* CuSiTe2 in P3m1, no. 156: DFT (r2SCAN) bulk modulus K 59 GPa
* IrV(BO3)2 in R-3, no. 148: r²SCAN+U magnetic moment 0.0 μB per atom
* zeta-Ti4N3: r²SCAN with the coupling to phonons r2SCAN electronic specific heat coefficient γ, including any spin-orbit correction 11.23 mJ/(mol K²)
* La4InO3 in P63/mmc, no. 194: DFT (r2SCAN) formation energy per atom -2.4 eV atom⁻¹